DFT results

## H⁻ + SiF2Br⁺ ion-pair channel of gas-phase SiHF2Br under electron impact
ωB97M-V//ωB97X-D3(BJ) results
remark: not checked against measurements
thermochemical threshold energy at 0 K: 11.61 eV